| Compound | Symmetry | Theory | Theoretical VBM–CBM gap [eV] |
|---|---|---|---|
| TlAsF4 | C2 | SCAN+rVV10 | 4.78 |